Within RPBE ΔSCF on r2SCAN+rVV10 geometries, a surface Ta atom (bonded to 5 N, and to N of the adsorbate; 0.6 Å below the adsorbate-free surface's top heavy atom) beside intact adsorbed HNMe2 on adsorbate-free cubic-phase TaN(100) with structural distortion (surface concentration Γ = 0.65 nm⁻²) (remark: its lab check passed, but had no case like this; the thin slab distorts; the surface is metastable, as it has a lower form; the slab is probably too thin, so it may be 0.4 eV off; its calibration, in a metal, may not carry over) is found to have a core-level Ta 4f7/2 binding energy (from the Fermi level, calibrated to one measured line) of 23.78 eV.
Within r2SCAN ΔSCF on r2SCAN+rVV10 geometries, a surface Ta atom (bonded to 10 Ta, and to O and C of the adsorbate; 0.1 Å above the adsorbate-free surface's top heavy atom; one of 5 alike) beside the adsorbed product of the step Mo(CO)6 → Mo(CO)5* + CO* on clean Ta(110) surface (surface concentration Γ = 0.81 nm⁻²) (remark: its lab check passed, but had no case like this; the product may have lower forms) is found to have a core-level Ta 4f7/2 binding energy (from the Fermi level, calibrated to one measured line) of 22.29 eV, a core-level Ta 4f7/2 binding-energy shift (relative to the substrate's own line) of 0.73 eV, an initial-state part of the Ta 4f7/2 shift (relative to the substrate's own line) of 0.78 eV and a final-state (screening) part of the Ta 4f7/2 shift (relative to the substrate's own line) of -0.05 eV.
A Ta atom (in C8H24N4Ta; bonded to 4 N, and to 2 O of the surface) of the adsorbed product of the step O-H* + Ta(NMe2)5 → O-Ta(NMe2)4* + HNMe2 on hydroxylated (1̄11) surface of monoclinic HfO₂ (2.3 terminal OH/nm², 2.3 bridging OH/nm², 2.3 H₂O/nm²) (surface concentration Γ = 0.76 nm⁻²) was studied in HSE06 ΔSCF on r2SCAN+rVV10 geometries (remark: its lab check passed, but had no case like this; its calibration, in a metal, may not carry over; the product may have lower forms; less sure for a transition metal in a compound), where its core-level Ta 4f7/2 binding energy (from the vacuum level of the adsorbate-free surface, calibrated to one measured line) equals 30.24 eV.